When Zn_Au (site 4 of 4) in Au5Ba2As3 (C222, no. 21) (1 in 15) is calculated with DFT-PBEsol, the lattice parameter a is 6.942 angstrom, the unit-cell parameter b is 6.966 angstrom, the unit cell dimension c is 9.567 angstrom, the avg. dopant–NN distance (5 neighbors) is 2.578 angstrom and the relative change in mean atomic volume is -0.508 %.
We ran DFT (LDA) on SnPb2S3(001) (Immm, no. 71) (18.6 Å film) and found that its work function φ is 4.18 eV.
When Co_Cu in Al2CuTi3 (P2/m, no. 10) (1 in 4) is calculated with DFT-PBEsol, the electronic density of states near the Fermi level (within about 0.4 eV) is 0.977 states/eV per atom.
When ZrWTi3C5 (R3m) is calculated with DFT-r2SCAN, the lattice parameter a is 3.116 angstrom and the unit cell dimension c is 38.28 angstrom.